Simulation summary

Formula & Case & Functional & Remark & Result \\
\hline
CH3OH* → CH3O* + H* step on an Ru(10-15) slab with 1.2 chd per nm² already adsorbed & 1.69 nm² cell, chd: 1,3-cyclohexadiene & optB88-vdW//rev-vdW-DF2 & the same calculation in rev-vdW-DF2 missed its lab check on clean surfaces' barriers; any barrier to entering the layer is left out & energy of the transition state relative to the gas-phase reactant -0.26 eV \\
dissociation of adsorbed Ni(CH2CHCH2)2 into Ni(CH2CHCH2)(CH2CHCH)* and H* on Si-terminated NiSi2(111) bearing 5.2 CH2CHCH2 per nm² & simulation cell of 1.15 nm² in the surface plane & rev-vdW-DF2 & this method missed its lab check on clean surfaces' barriers; the layer has a lower arrangement that the search missed; the layer rearranges into a higher form than its reference, and a lower one may exist; the search may have missed a lower arrangement of the layer; any barrier to entering the layer is left out & energy of the transition state relative to the gas-phase reactant 1.21 eV \\
reaction Al(CH3)3* → Al(CH3)2* + CH3* on Al-terminated RuAl(100) precovered with 2.5 Me-amd per nm² & 1.61 nm² cell, Me-amd: N,N'-dimethylacetamidinate & rev-vdW-DF2 & this method missed its lab check on clean surfaces' barriers; the layer rearranges into a higher form than its reference, and a lower one may exist; any barrier to entering the layer is left out & energy of the transition state relative to the gas-phase reactant -0.05 eV \\
reaction Al(EtCp)Cl2* → Al(EtCp)Cl* + Cl* on Al-terminated NiAl(100) & - & r²SCAN+rVV10//rev-vdW-DF2 & the same calculation in rev-vdW-DF2 missed its lab check & energy of the transition state relative to the gas-phase reactant -2.98 eV \\
step SiHCl3* → SiHCl2* + Cl* on O-precovered CsCl-type RuSi(110) (Ru/Si termination, 12.3 O nm⁻²) & simulation cell of 0.97 nm² in the surface plane & optB88-vdW//rev-vdW-DF2 & the same calculation in rev-vdW-DF2 missed its lab check on clean surfaces' barriers; the layer has a lower arrangement that the search missed; the barrier may be too high, as the path starts above the reactants' lowest state; the surface itself rearranges; counts from the reactant's rearranged layer; the top may be too high, as its layer is in a higher form than the reactant's; the search may have missed a lower arrangement of the layer; may include a further rebuilding of the surface & energy of the transition state relative to the gas-phase reactant 2.44 eV \\
dissociation of adsorbed SiH4 into adsorbed SiH3 and H on F-covered, Si-terminated tetragonal MoSi2(112) (9.7 F nm⁻²) & simulation cell of 1.24 nm² in the surface plane & r²SCAN+rVV10//rev-vdW-DF2 & the same calculation in rev-vdW-DF2 missed its lab check on clean surfaces' barriers; the barrier may be too high, as the path starts above the reactants' lowest state; the surface itself rearranges; the layer rearranges into a higher form than its reference, and a lower one may exist; may include a further rebuilding of the surface & energy of the transition state relative to the gas-phase reactant 0.74 eV; energy of the transition state less that on the clean surface, both relative to the gas 0.58 eV \\
bond-breaking step MoOF4* → MoF4* + oxygen adatom on molybdenum (110) with a preadsorbed C2H5 density of 3.6 nm⁻² & simulation cell of 1.12 nm² in the surface plane & RPBE//rev-vdW-DF2 & - & energy of the transition state relative to the gas-phase reactant -1.28 eV; energy of the transition state less that on the clean surface, both relative to the gas 0.63 eV \\
the reaction SiH3N(CH3)2* → SiH2N(CH3)2* + H* on Si-terminated IrSi(011) (axes b < a < c) precovered with 7.6 Cl per nm² & 1.57 nm² cell & optB88-vdW//rev-vdW-DF2 & the same calculation in rev-vdW-DF2 missed its lab check on clean surfaces' barriers; the layer rearranges into a higher form than its reference, and a lower one may exist; any barrier to entering the layer is left out & energy of the transition state relative to the gas-phase reactant 0.01 eV \\
hydrogen transfer from cyclo[C(CH3)CH2CH2CH2CH]* to the Al-terminated D0_23-ZrAl3(110) surface, giving cyclo[C(CH3)CH2CH2CHCH]* + H* & - & RPBE//rev-vdW-DF2 & - & energy of the transition state relative to the gas-phase reactant 1.28 eV \\
reaction Cu(P(CH3)3)(acac)* → Cu(acac)* + P(CH3)3* on Al-terminated θ-CuAl2(001) precovered with 16.4 H per nm² & 1.83 nm² cell, acac: acetylacetonate & r²SCAN+rVV10//rev-vdW-DF2 & the same calculation in rev-vdW-DF2 missed its lab check on clean surfaces' barriers; the saddle has no imaginary mode on a rigid slab; the surface itself rearranges; the layer rearranges into a higher form than its reference, and a lower one may exist; may include a further rebuilding of the surface & energy of the transition state relative to the gas-phase reactant -1.76 eV \\
the reaction Rh(acac)(cod)* → Rh(CH3C(O)CHC(CH2)O)(cod)* + H* on Rh(111) precovered with 7.6 O per nm² & 1.57 nm² cell, acac: acetylacetonate, cod: 1,5-cyclooctadiene & rev-vdW-DF2 & this method missed its lab check on clean surfaces' barriers; the layer has a lower arrangement that the search missed; the layer rearranges into a higher form than its reference, and a lower one may exist; the search may have missed a lower arrangement of the layer; any barrier to entering the layer is left out & energy of the transition state relative to the gas-phase reactant -0.86 eV \\
reaction Pt(CH3)3(Cp)* → Pt(cyclo[CCHCHCHCH])(CH3)3* + H* on Pt(111) & - & RPBE//rev-vdW-DF2 & the barrier may be too low, as DFT didn't follow the whole path & energy of the transition state relative to the gas-phase reactant 0.82 eV \\
reaction Si3H8* → SiH3SiH2SiH2* + H* on Si-terminated MnP-type RhSi(011) (axes b < a < c) precovered with 4.4 PF3 per nm² & simulation cell of 1.58 nm² in the surface plane & r²SCAN+rVV10//rev-vdW-DF2 & the same calculation in rev-vdW-DF2 missed its lab check on clean surfaces' barriers; the saddle has no imaginary mode on a rigid slab; any barrier to entering the layer is left out; the top lies below the separated reactants or products & energy of the transition state relative to the gas-phase reactant -0.50 eV \\
reaction Ni(iPr-amd)2* → Ni(iPr-amd)* + iPr-amd* on Ni/Si-terminated NiSi(111) precovered with 3.9 I per nm² & 1.54 nm² cell, iPr-amd: N,N'-diisopropylacetamidinate & RPBE//rev-vdW-DF2 & the surface itself rearranges; the layer rearranges into a higher form than its reference, and a lower one may exist; close to its periodic image, so may depend on the cell's size; the path may rise further; a lower path may have been missed; getting through the layer probably has a higher barrier; only an estimate, as no saddle converged & energy of the transition state relative to the gas-phase reactant 3.90 eV \\
bond-breaking step CH3OH* → CH2OH* + H* on oxygen-precovered iridium (111), 9.7 O nm⁻² & simulation cell of 1.03 nm² in the surface plane & RPBE//rev-vdW-DF2 & the barrier may be too high, as the path starts above the reactants' lowest state; the layer rearranges into a higher form than its reference, and a lower one may exist; the search may have missed a lower arrangement of the layer & energy of the transition state relative to the gas-phase reactant 1.53 eV; energy of the transition state less that on the clean surface, both relative to the gas 0.83 eV \\
reaction Ti(C6H6)2* → Ti(C6H6)* + C6H6* on Si-terminated C54-TiSi2(111) precovered with 1.7 C6H6 per nm² & simulation cell of 1.82 nm² in the surface plane & rev-vdW-DF2 & this method missed its lab check on clean surfaces' barriers; the path may rise further; any barrier to entering the layer is left out; only an estimate, as no saddle converged & energy of the transition state relative to the gas-phase reactant -0.34 eV \\
the reaction SiH3N(CH3)2* → N(CH3)2* + SiH3* on Co/Si-terminated CoSi(100) precovered with 1.9 (EtCp) per nm² & 1.56 nm² cell & rev-vdW-DF2 & this method missed its lab check on clean surfaces' barriers; only an estimate, as no saddle converged & energy of the transition state relative to the gas-phase reactant -0.59 eV \\
dissociation of adsorbed SiH3N(CH3)2 into SiH2N(CH3)2* and H* on Si-terminated TaSi2(10-12) bearing 7.9 CH3O per nm² & simulation cell of 1.53 nm² in the surface plane & r²SCAN+rVV10//rev-vdW-DF2 & the same calculation in rev-vdW-DF2 missed its lab check on clean surfaces' barriers; the layer has a lower arrangement that the search missed; the surface itself rearranges; counts from the reactant's rearranged layer; the top may be too high, as its layer is in a higher form than the reactant's; the search may have missed a lower arrangement of the layer; may include a further rebuilding of the surface & energy of the transition state relative to the gas-phase reactant 0.38 eV \\
the reaction SiH3CH3* → CH3* + SiH3* on Si-terminated CoSi2(111) precovered with 6.3 CH2CHCH2 per nm² & 1.12 nm² cell & RPBE//rev-vdW-DF2 & the barrier may be too high, as the path starts above the reactants' lowest state; a structure isn't fully relaxed; the surface itself rearranges; the layer rearranges into a higher form than its reference, and a lower one may exist; the search may have missed a lower arrangement of the layer; the barrier may be too low, as DFT didn't follow the whole path & energy of the transition state relative to the gas-phase reactant 4.20 eV \\
dissociation of adsorbed WF6 into adsorbed WF5 and F on Cl-covered, Si-terminated tetragonal WSi2(112) (6.4 Cl nm⁻²) & simulation cell of 1.24 nm² in the surface plane & optB88-vdW//rev-vdW-DF2 & the same calculation in rev-vdW-DF2 missed its lab check on clean surfaces' barriers; the layer has a lower arrangement that the search missed; the surface itself rearranges; may include a further rebuilding of the surface & energy of the transition state relative to the gas-phase reactant 0.12 eV \\
Si3H8* → SiH3SiHSiH3* + H* on Br-precovered, Si-terminated Mo3Si(110) (7.4 Br/nm²) & simulation cell of 1.35 nm² in the surface plane & optB88-vdW//rev-vdW-DF2 & the same calculation in rev-vdW-DF2 missed its lab check on clean surfaces' barriers; the saddle has no imaginary mode on a rigid slab & energy of the transition state relative to the gas-phase reactant 0.74 eV \\